| Crystal | Space group | System | Functional | Remark | Pairwise interaction energy ΔE_int (positive = repulsive) [eV] |
|---|---|---|---|---|---|
| ScCu5Ga6Si | P1 | far pair | HSEsol | doubtful: it includes the strain energy of another functional's geometry | -0.003 |
| HfZr5Al6 | Ima2 | far pair | HISS | doubtful: it includes the strain energy of another functional's geometry | 0.004 |
| Ga8RhSe7 | P-3m1 | far pair | r²SCAN+D3(BJ) | doubtful | -1.169 |
| Mg7AgSi4 | P-1 | close pair | LDA | doubtful: it includes the strain energy of another functional's geometry | 0.100 |
| BeAl6P2As5 | C2 | far pair | r2SCAN | doubtful | -0.171 |
| Mn4LiCo7Si4 | Fd-3m | far pair | HSEsol | doubtful: it includes the strain energy of another functional's geometry | -0.093 |
| Ta6SbAs8P3 | Cm | middle pair | HSE06 | doubtful: it includes the strain energy of another functional's geometry | -0.127 |
| Y4Zn2Ge2AsN7 | P1 | middle pair | PBEsol | doubtful: the reference from which the result counts may be unsound | 2.486 |
| Nb3W9S16Cl2Te6 | P3 | close pair | SG4 | doubtful: it includes the strain energy of another functional's geometry | 0.761 |
| Nb2Sn4S6Se5Cl | P3m1 | far pair | MS-B86bl | doubtful: it includes the strain energy of another functional's geometry | 0.420 |
| InSn5O3F3Br3 | P1 | close pair | PBEsol | - | -0.454 |
| Ti8AlS9 | Cc | middle pair | PET-OMat-S (machine-learned potential) | doubtful: the cell, or its vacuum, may be too small for this result | 0.029 |
| Rb2Sr4Bi2O9F | Pmmm | middle pair | HSE06 | doubtful: it includes the strain energy of another functional's geometry | 0.312 |
| Ba6Au3Cu9Zn2As10 | P2 | far pair | SG4 | doubtful: it includes the strain energy of another functional's geometry | 0.350 |
| Mg9AlPd4Cu2 | P1 | close pair | rMS-RPBEl | doubtful: it includes the strain energy of another functional's geometry | 0.104 |
| In6Ga6PN9As2 | Pm | close pair | r²SCAN+rVV10 | - | -0.114 |
| Zr13Re2Te12 | Cm | far pair | HSE06 | doubtful: it includes the strain energy of another functional's geometry | 0.919 |
| Fe8Co2Ni5Pt | Fmm2 | close pair | r²SCAN+rVV10 | doubtful: it includes the strain energy of another functional's geometry | 0.033 |
| Ta16Ru2C9 | C2/m | close pair | r²SCAN+SOC | doubtful: it includes the strain energy of another functional's geometry | 0.128 |
| Cd4P7Te | P1 | middle pair | r2SCAN | - | -0.921 |
| Ta4BiS7 | R-3m | far pair | HSE12s | doubtful: it includes the strain energy of another functional's geometry | -0.047 |
| Ba5CaSi12 | Cm | close pair | HSE06 | doubtful: it includes the strain energy of another functional's geometry | -0.425 |
| Sb12P2Se14Te7 | P1 | close pair | rVV10 | - | 0.042 |
| PtAu5Zn2 | Pm | close pair | HSE06 | doubtful: it includes the strain energy of another functional's geometry | -0.163 |
| Sc3Hf9Al22Ga2 | P1 | close pair | HSE06 | doubtful: it includes the strain energy of another functional's geometry | -0.023 |
| Ta4PdIr11 | Amm2 | close pair | r2SCAN | doubtful | -0.026 |
| Ta5MoIr6 | Cm | close pair | r²SCAN+SOC | doubtful: it includes the strain energy of another functional's geometry | 0.112 |
| MgAg5Bi2Se8 | I-4m2 | far pair | SG4 | doubtful: it includes the strain energy of another functional's geometry | -0.021 |
| WV2O5N | Pc | far pair | OFR2 | doubtful: it includes the strain energy of another functional's geometry | -0.056 |
| Ti12Al4C7P | P-6m2 | far pair | PET-OMat-S (machine-learned potential) | - | -0.192 |
| Ni8PtSi3 | P1 | close pair | GAM | doubtful: it includes the strain energy of another functional's geometry | 0.212 |
| Ca2Mg25Sc18Ru9 | Cmmm | middle pair | optPBE-vdW | doubtful: it includes the strain energy of another functional's geometry | -0.129 |